{"formula": "Sr2LaCu2GaO7", "sg": "Ima2", "xc": "DFT (r2SCAN)", "shear modulus G [GPa]": 60.1, "E [GPa]": 155, "transverse contraction ratio": 0.29, "crystal density [g/cm^3]": 5.91, "bulk modulus under hydrostatic loading [GPa]": 124, "elastic anisotropy index Aᵁ": 0.09}
{"formula": "Ca2Mg2In2N", "sg": "I41/amd", "xc": "DFT (r2SCAN)", "shear modulus G [GPa]": 41.5, "E [GPa]": 99.8, "transverse contraction ratio": 0.20, "crystal density [g/cm^3]": 4.12, "bulk modulus under hydrostatic loading [GPa]": 56.0, "elastic anisotropy index Aᵁ": 0.58}
{"formula": "cubic Tb4IrIn", "sg": "F-43m, No. 216", "xc": "DFT (r2SCAN)", "shear modulus G [GPa]": 32.1, "E [GPa]": 83.5, "transverse contraction ratio": 0.30, "crystal density [g/cm^3]": 9.82, "bulk modulus under hydrostatic loading [GPa]": 69.2, "elastic anisotropy index Aᵁ": 0.02}
{"formula": "orthorhombic Mo12Ga2AlSi", "sg": "Pmmm, No. 47", "xc": "DFT (r2SCAN)", "shear modulus G [GPa]": 133, "E [GPa]": 339, "transverse contraction ratio": 0.27, "crystal density [g/cm^3]": 9.34, "bulk modulus under hydrostatic loading [GPa]": 247, "elastic anisotropy index Aᵁ": 0.17}
{"formula": "trigonal Ca6N3HBr2", "sg": "P-3m1, No. 164", "xc": "DFT (r2SCAN)", "shear modulus G [GPa]": 40.3, "E [GPa]": 98.4, "transverse contraction ratio": 0.22, "crystal density [g/cm^3]": 3.25, "bulk modulus under hydrostatic loading [GPa]": 57.5, "elastic anisotropy index Aᵁ": 0.23}
{"formula": "cubic TaFe4Pt", "sg": "F-43m, No. 216", "xc": "DFT (r2SCAN)", "shear modulus G [GPa]": 106, "E [GPa]": 273, "transverse contraction ratio": 0.29, "crystal density [g/cm^3]": 12.7, "bulk modulus under hydrostatic loading [GPa]": 215, "elastic anisotropy index Aᵁ": 0.29}
{"formula": "orthorhombic Ti3Cu2Zn3", "sg": "Immm, No. 71", "xc": "DFT (r2SCAN)", "shear modulus G [GPa]": 61.4, "E [GPa]": 158, "transverse contraction ratio": 0.29, "crystal density [g/cm^3]": 6.77, "bulk modulus under hydrostatic loading [GPa]": 125, "elastic anisotropy index Aᵁ": 1.3}
{"formula": "monoclinic La8PtAu2", "sg": "C2/m, No. 12", "xc": "DFT (r2SCAN)", "shear modulus G [GPa]": 15.3, "E [GPa]": 40.8, "transverse contraction ratio": 0.34, "crystal density [g/cm^3]": 8.32, "bulk modulus under hydrostatic loading [GPa]": 41.2, "elastic anisotropy index Aᵁ": 0.83}
{"formula": "YScAu2Si2", "sg": "P3m1", "xc": "DFT (r2SCAN)", "shear modulus G [GPa]": 56.8, "E [GPa]": 146, "transverse contraction ratio": 0.29, "crystal density [g/cm^3]": 8.49, "bulk modulus under hydrostatic loading [GPa]": 107, "elastic anisotropy index Aᵁ": 0.41}
{"formula": "rhombohedral AcSc(BO3)2", "sg": "R-3, No. 148", "xc": "DFT (r2SCAN)", "shear modulus G [GPa]": 48.5, "E [GPa]": 130, "transverse contraction ratio": 0.34, "crystal density [g/cm^3]": 5.27, "bulk modulus under hydrostatic loading [GPa]": 126, "elastic anisotropy index Aᵁ": 2.4}
{"formula": "orthorhombic Cr2CoC", "sg": "Pnma, No. 62", "xc": "DFT (r2SCAN)", "shear modulus G [GPa]": 119, "E [GPa]": 291, "transverse contraction ratio": 0.22, "crystal density [g/cm^3]": 7.26, "bulk modulus under hydrostatic loading [GPa]": 174, "elastic anisotropy index Aᵁ": 0.39}
{"formula": "Nb2CoSi2", "sg": "Immm", "xc": "DFT (r2SCAN)", "shear modulus G [GPa]": 137, "E [GPa]": 339, "transverse contraction ratio": 0.24, "crystal density [g/cm^3]": 7.12, "bulk modulus under hydrostatic loading [GPa]": 215, "elastic anisotropy index Aᵁ": 0.22}
{"formula": "rhombohedral KPt2Se3", "sg": "R-3m, No. 166", "xc": "r2SCAN+rVV10", "shear modulus G [GPa]": 17.4, "E [GPa]": 44.9, "transverse contraction ratio": 0.29, "crystal density [g/cm^3]": 7.41, "bulk modulus under hydrostatic loading [GPa]": 30.7, "elastic anisotropy index Aᵁ": 1.6}
{"formula": "hexagonal CaYIn", "sg": "P63/mmc, No. 194", "xc": "DFT (r2SCAN)", "shear modulus G [GPa]": 32.4, "E [GPa]": 78.5, "transverse contraction ratio": 0.21, "crystal density [g/cm^3]": 4.63, "bulk modulus under hydrostatic loading [GPa]": 44.8, "elastic anisotropy index Aᵁ": 0.10}
{"formula": "Ba3Au2Zn2Sb4", "sg": "P-3m1", "xc": "r2SCAN+rVV10", "shear modulus G [GPa]": 25.2, "E [GPa]": 64.9, "transverse contraction ratio": 0.29, "crystal density [g/cm^3]": 7.18, "bulk modulus under hydrostatic loading [GPa]": 49.0, "elastic anisotropy index Aᵁ": 0.72}
{"formula": "tetragonal La2CoPd3Ge4", "sg": "P4mm, No. 99", "xc": "DFT (r2SCAN)", "shear modulus G [GPa]": 41.4, "E [GPa]": 112, "transverse contraction ratio": 0.35, "crystal density [g/cm^3]": 8.41, "bulk modulus under hydrostatic loading [GPa]": 121, "elastic anisotropy index Aᵁ": 1.1}
{"formula": "hexagonal Ta6Ga5", "sg": "P63/mmc, No. 194", "xc": "DFT (r2SCAN)", "shear modulus G [GPa]": 91.5, "E [GPa]": 234, "transverse contraction ratio": 0.28, "crystal density [g/cm^3]": 12.8, "bulk modulus under hydrostatic loading [GPa]": 176, "elastic anisotropy index Aᵁ": 0.14}
{"formula": "monoclinic CeBr2Cl2", "sg": "P2/c, No. 13", "xc": "r2SCAN+rVV10", "shear modulus G [GPa]": 4.4, "E [GPa]": 11.6, "transverse contraction ratio": 0.31, "crystal density [g/cm^3]": 3.74, "bulk modulus under hydrostatic loading [GPa]": 10.0, "elastic anisotropy index Aᵁ": 0.62}
{"formula": "C9H10EuNO12", "sg": "P-1", "xc": "r2SCAN+rVV10", "shear modulus G [GPa]": 13.4, "E [GPa]": 34.9, "transverse contraction ratio": 0.30, "crystal density [g/cm^3]": 2.43, "bulk modulus under hydrostatic loading [GPa]": 26.9, "elastic anisotropy index Aᵁ": 2.8}
{"formula": "DyPtGa", "sg": "Pnma", "xc": "DFT (r2SCAN)", "shear modulus G [GPa]": 34.2, "E [GPa]": 94.1, "transverse contraction ratio": 0.37, "crystal density [g/cm^3]": 12.3, "bulk modulus under hydrostatic loading [GPa]": 123, "elastic anisotropy index Aᵁ": 1.2}
{"formula": "trigonal Ba3TeS2", "sg": "P-3m1, No. 164", "xc": "r2SCAN+rVV10", "shear modulus G [GPa]": 23.4, "E [GPa]": 59.0, "transverse contraction ratio": 0.26, "crystal density [g/cm^3]": 4.66, "bulk modulus under hydrostatic loading [GPa]": 41.0, "elastic anisotropy index Aᵁ": 1.1}
{"formula": "tetragonal CoZn8", "sg": "I4/mmm, No. 139", "xc": "DFT (r2SCAN)", "shear modulus G [GPa]": 29.6, "E [GPa]": 81.1, "transverse contraction ratio": 0.37, "crystal density [g/cm^3]": 8.00, "bulk modulus under hydrostatic loading [GPa]": 103, "elastic anisotropy index Aᵁ": 7.4}
{"formula": "ZrTiMn2", "sg": "P4/mmm", "xc": "DFT (r2SCAN)", "shear modulus G [GPa]": 33.4, "E [GPa]": 87.6, "transverse contraction ratio": 0.31, "crystal density [g/cm^3]": 6.13, "bulk modulus under hydrostatic loading [GPa]": 77.4, "elastic anisotropy index Aᵁ": 0.85}
{"formula": "tetragonal ThMn2Si2", "sg": "I4/mmm, No. 139", "xc": "DFT (r2SCAN)", "shear modulus G [GPa]": 78.3, "E [GPa]": 188, "transverse contraction ratio": 0.20, "crystal density [g/cm^3]": 7.49, "bulk modulus under hydrostatic loading [GPa]": 105, "elastic anisotropy index Aᵁ": 0.15}